crystal, symmetry, case, method, remark, result, experiment
Ti4ZnInO2, "P-6m2, hexagonal", "(10-10) biaxial strain, ε = +2.4%", HSE06 hybrid DFT, -, theoretical band gap 0.00 eV, -
CaMgRh2C2, "Fmmm, orthorhombic", -, SevenNet-l3i5 (machine-learned potential), -, wavenumber of the lowest-lying optical phonon at the Brillouin zone centre (negative if imaginary) -89.33 cm^-1, -
Cu2HgGeTe2SSe, "Cm, monoclinic", under uniaxial strain of -2.4% in the [001] direction, r2SCAN meta-GGA, -, length of lattice vector a 8.404 Å; b-axis length 8.504 Å; c 6.863 Å; density 6.417 g/cc; mean nearest-neighbour (NN) spacing 2.417 Å; smallest first-neighbour distance of germanium 2.281 Å, -
FeB-type HfSi, "Pnma, orthorhombic", applied [010]–[100] shear of +1.12%, HSE12s, -, theoretical band gap 0.00 eV, -
Sc4Zr3TiIn4, "C2/m, monoclinic", -, DFT (PBEsol), -, DOS near EF (about ±0.4 eV) 1.140 states/eV per atom; spin polarization near EF 5.21 %; Voigt–Reuss–Hill shear modulus 45.57 GPa; modulus of elasticity (Hill average) 116.6 GPa; largest normal-mode wavenumber at the simulation cell's Brillouin-zone center 239.5 cm^-1; maximum site-projected spin moment 1.169 Bohr magnetons, -
Y2InC, R-3m, -, DFT (PBEsol), -, elastic stiffness coefficient c33 130.5 GPa; elastic stiffness coefficient c44 27.38 GPa; direction-averaged Drude plasma frequency 3.228 eV; unscreened plasma energy in the basal plane 3.593 eV; Drude ħω_p (c-axis component) 2.333 eV; direction-averaged resistivity scaling figure of merit (ρ0λ) 19.72 10⁻¹⁶ Ω m², -
MoAu5, "P2/m, monoclinic", -, DFT (PBEsol), -, average volume per atom 16.8 Å³ per atom, -
TiNi5, "Cmmm, orthorhombic", -, MEAM (force field), -, bulk modulus 164 GPa, -
GeSi6C, "R3m, rhombohedral", under uniaxial strain of +0.8% in the [1-100] direction, r2SCAN+SOC, -, DOS near EF (about ±0.2 eV) 0.037 states/eV per atom, -
CaLaPd, Cmcm, -, HSE06 hybrid DFT, -, formation energy -0.64 eV per atom, -
BaMgC4, "Cmmm, orthorhombic", fixed CaMgC4 cell, HSE06 hybrid DFT, -, theoretical band gap 1.52 eV, -
TaOsRh2, C2/m, -, LAK, -, DOS near EF (about ±0.4 eV) 0.629 states/eV per atom, -
Ba2LaTaO6, R-3, +2.4% uniaxial strain along [1-100], DFT (PBEsol), "doubtful: the cells may differ in a second way, such as a distortion that only some of them made, so their differences needn't come from the stated change", theoretical lowest direct bandgap 3.725 eV, -
RbBrF6, "R-3m, rhombohedral", "(10-10) biaxial strain, ε = +1.5%", r2SCAN meta-GGA, -, wavenumber of the lowest-lying optical phonon at the Brillouin zone centre (negative if imaginary) -36.25 cm^-1, -
ZrAuAl, "P63mc, hexagonal", -, DFT (PBEsol), -, elastic stiffness coefficient c33 173.6 GPa; elastic stiffness coefficient c44 82.37 GPa; direction-averaged Drude plasma frequency 2.295 eV; unscreened plasma energy in the basal plane 2.459 eV; Drude ħω_p (c-axis component) 1.924 eV; direction-averaged resistivity scaling figure of merit (ρ0λ) 34.80 10⁻¹⁶ Ω m², -
D022 VNi3, I4/mmm, -, PBEsol+SOC, -, DOS near EF (about ±0.2 eV) 0.674 states/eV per atom, -
InHgBi2As2, "Pm, monoclinic", -, AM05, -, DOS near EF (about ±0.2 eV) 0.421 states/eV per atom, -
CaMg3P2N6, "P1, triclinic", -, PET-OMat-S (machine-learned potential), without LO-TO splitting, highest-frequency Γ mode without LO–TO splitting 983 cm^-1, -
Cd2AlNO2, Cmc21, -, DFT (PBEsol), -, wavenumber of the lowest-lying optical phonon at the Brillouin zone centre (negative if imaginary) 69.94 cm^-1, -
antiperovskite Sc3CSn, -, -, r2SCAN meta-GGA, -, average volume per atom 18.6 Å³ per atom, -
Ba2PbSiSe6, C2, -, r2SCAN meta-GGA, -, formation energy -1.16 eV per atom, -
In2O3, P63/mmc, at 6 GPa, TPSS, -, theoretical lowest direct bandgap 1.278 eV, In2O3 (Ia-3) at ambient pressure: band gap 2.6 eV
ZnTlAlSeTe3, P1, -, vdW-DF2, -, wavenumber of the lowest-lying optical phonon at the Brillouin zone centre (negative if imaginary) 44.38 cm^-1, -
TiNbWAl9, "Fmm2, orthorhombic", -, DFT (PBEsol), without LO-TO splitting, highest-frequency Γ mode without LO–TO splitting 394 cm^-1, -